DFT results

formula  case  functional  remark  Co 2p3/2 CLS relative to the substrate component [eV]
bare Co(0001)  surface Co atom (bonded to 9 Co, and to Cl and Ge of the adsorbate; 0.1 Å above the adsorbate-free surface's top heavy atom; one of 2 alike) beside reacted GeCl4 (split into Ge (on Co) and 4 × Cl (on Co)), coverage 1.19 per nm²  RPBE ΔSCF on r2SCAN+rVV10 geometries  its lab check passed, but had no case like this; other products may be lower; about the mean of a spin-split line  -0.19